| compound | symmetry | case | method | calculated bandgap energy [eV] |
|---|---|---|---|---|
| TiSiC2 | R3m | (11-20) surface, 4.8 Å film | HSE06 | 0.35 |